At the GGA-PBEsol level, CoNi3Pd4 intermetallic [R-3m, #166] shows a volume of 12.7 Å³ per atom.
At the GGA-PBEsol level, In3NPAs [P3m1] shows a density of states within about 0.2 eV of the Fermi level of 0.123 states/eV per atom.
According to GGA-PBE, manganese iron telluride (MnFeTe2) [P-3m1, #164] has a lattice constant a of 4.163 Å, a lattice constant c of 5.341 Å, a density of 7.582 g/cm³, a mean distance to the nearest neighbour of 2.677 Å and a shortest distance between two atoms of 2.670 Å.
At the MACE-MPA-0 (machine-learned potential) level, the (100) surface plane of potassium nickel selenide (KNi2Se2) [I4/mmm, #139] (thickness t = 7.7 Å) shows a surface energy of 0.18 J/m².
At the r²SCAN level, lead zirconium titanium oxide (Pb3Zr2TiO9) [Cm, #8] (remark: doubtful: it includes the strain energy of another functional's geometry) shows an energy of formation of -2.64 eV per atom.
At the optB88-vdW level, Mg substituting for Li in LiHg3 [P63/mmc] (under +1.2% of biaxial strain in the (0001) plane, 1 in 6) (remark: doubtful: it includes the strain energy of another functional's geometry) shows a substitution energy of 0.40 eV.
According to GGA-PBEsol, the (0001) surface of Ni3Sn [P63/mmc] (4.2 Å film) has a work function of 4.74 eV.
According to PBE+D3(BJ), a 2D sheet of Al2SSe [R3m, #160] (3-layer-thick film) has a cleavage energy of 0.29 J/m².
According to GGA-PBEsol, the (010) surface plane of monoclinic ClKO3 (thickness t = 11.2 Å) has an electron affinity of 1.66 eV.
At the MACE-MPA-0 (machine-learned potential) level, Pt2Al3Ga [Pn-3m] shows a volume of 17.5 Å³ per atom.
According to GGA-PBEsol, BNiSi2Ti5 [Amm2, #38] has an energy of formation of -0.68 eV per atom.
According to vdW-DF-C09, a sheet of WMoO6 [Pm] (2 layers) (remark: doubtful) has an ionization potential of 8.54 eV.
According to r²SCAN, the (11-20) surface plane of hafnium molybdenum nitride (HfMoN2) [P-6m2, #187] (thickness t = 3.6 Å) has a work function of 3.14 eV.
At the PET-MAD-S 1.6+D3(BJ) (machine-learned potential) level, In4Se3S [Pm] shows a transverse speed of sound in a polycrystal of 1.888 km/s and an elastic Debye temperature of 210.7 K.
According to GGA-PBEsol, a neutral Bi vacancy (site 1 of 2) in LaBi2FeO6 [R3] (30-atom cell) (remark: doubtful: the moment doesn't fit the electron count, so bands are partly filled on this k-mesh) has a net spin moment of the cell of 11.12 μB and a largest spin moment on one atom of 3.912 μB.
At the LAK level, the (111) surface plane of antifluorite K2S (thickness t = 12.9 Å) shows an ionization potential of 3.42 eV.
According to GGA-PBEsol, indium copper oxide (InCu3O2) [R-3m, #166] (remark: doubtful) has a density of states within about 0.2 eV of the Fermi level of 0.046 states/eV per atom.
At the LDA level, a neutral Li interstitial (Li_i) in CGeSi2 [R3m, #160] (supercell size: 32 atoms) shows a density of states within about 0.4 eV of the Fermi level of 0.238 states/eV per atom.
According to AM05, O4SiTi [Cmmm, #65] has a calculated smallest direct gap of 1.020 eV.
According to HSE06@PBE, GaIn3SSe3 [P3m1, #156] has a calculated widest gap near the Fermi level of 1.179 eV and a calculated gap between filled and empty levels of 1.179 eV.
According to GGA-PBEsol, the (11-20) surface plane of magnesium gold titanium germanide (MgAu2TiGe2) [R3m, #160] (thickness t = 4.3 Å) has an ionization potential of 4.58 eV.
At the AM05 level, a Se atom occupying a N lattice site (Se_N) (next to 4 Hf and 2 Zr) in C2Hf3N2Zr3 [P1, #1] (substituted fraction x = 1/6) shows a density of states within about 0.4 eV of the Fermi level of 0.485 states/eV per atom.
At the r2SCAN+D3(BJ) level, yttrium indium oxide (YIn3O6) [Pc, #7] shows an energy of mixing from In2O3 and Y2O3 in the Pbcn structure of 7.525 meV/atom.
At the rSCAN level, C3Hf4N2Nb [Imm2, #44] shows a density of states within about 0.4 eV of the Fermi level of 0.247 states/eV per atom.
At the GGA-PBEsol level, a neutral P vacancy (next to 1 Al and 3 In) in In2Ga2AlP5 [Cm] (30-atom cell, from the pure elements) (remark: doubtful: it includes the strain energy of another functional's geometry) shows a defect formation energy of 2.41 eV.
According to GGA-PBEsol, WMo2 [I4/mmm] has a density of states within about 0.4 eV of the Fermi level of 0.590 states/eV per atom.
At the GGA-PBEsol level, As3BiNi4 [Imm2, #44] shows a volume of 15.0 Å³ per atom.
At the GGA-PBEsol level, a Ge atom occupying an Al lattice site (Ge_Al) (next to 5 Al and 6 Cu) in AlCu intermetallic [P-1, #2] (substituted fraction x = 1/15) shows a substitution energy of 0.71 eV.
According to GGA-PBEsol, the (100) surface of CoFe [Cmmm] (5.6 Å film) has a mean distance to the nearest neighbour of 2.333 Å, a distance between the film's outermost nuclei of 4.105 Å and a shortest distance between two atoms of 2.324 Å.
At the LDA level, a 2D sheet of bismuth telluride (Bi2Te3) [R-3m, #166] (2-layer-thick film) shows an electron affinity of 4.74 eV. Experiment gives Bi2Te3 (R-3m) an electron affinity of 5.2 eV.
At the revPBE level, the (110) surface plane of B2 RuTi (thickness t = 8.7 Å) (remark: doubtful: it includes the strain energy of another functional's geometry) shows a surface energy of 2.46 J/m².
According to LDA, tungsten molybdenum nitride (WMoN) [I-4m2, #119] has a density of states within about 0.4 eV of the Fermi level of 0.629 states/eV per atom.